Formula & Symmetry & System & Method & Remark & Cell volume per atom [Å^3/atom] \\
\hline
Zr$_{2}$CSi & R$\bar{3}$m & - & PET-OMAD-S (machine-learned potential) & - & 15.8 \\
AuAgO$_{8}$Br$_{2}$ & R3m & external pressure of 1.5 GPa & MACE-MPA-0+D3(BJ) (machine-learned potential) & doubtful: it relaxed to a cell whose proportions differ from the given one's by over 8% & 18.9 \\
RuCo intermetallic & Cmmm & - & DFT (PBE) & - & 13.0 \\
ordered Mg$_{0.5}$Zn$_{0.5}$O & P$\bar{4}$m2 & - & optB88-vdW & - & 12.2 \\